Calculated properties

## CoGeTe (Pbca)
PBEsol+DMFT results
max. long-lived d moment (PM state): 0.040 μB
maximum short-time (τ = 0) d-shell moment: 1.286 μB

## cubic perovskite O₃SiSr, Cd-on-Si substitution, substituted fraction x = 1/8
DFT-r2SCAN results
⟨d⟩ from the doped site to its 6 NNs: 2.312 Å
atomic volume change ΔΩ/Ω0: 16.41 %

## Hg₄PbSe₅ (Imm2, No. 44), (100)-oriented surface, 6.6-Å-thick slab
DFT (LDA) results
electron affinity χ: 4.2 eV

## BLiMgN₂ (I4̄m2, No. 119)
HSEsol results
theoretical widest gap in the density of states around EF: 3.699 eV
theoretical energy of the lowest unoccupied state relative to the highest occupied state: 3.699 eV